At the r²SCAN level, rhombohedral praseodymium aluminate (remark: 4f moments left out) shows a magnetization M of 0.00 μ_B/atom. At the r²SCAN level, ThAsF in P4/nmm, tetragonal shows a magnetization M of 0.00 μ_B/atom. According to r2SCAN+rVV10, BiBa2RbO in P4/mmm, tetragonal has a magnetization M of 0.00 μ_B/atom. According to r²SCAN, AuKSe in Pmma, orthorhombic has a magnetization M of 0.00 μ_B/atom.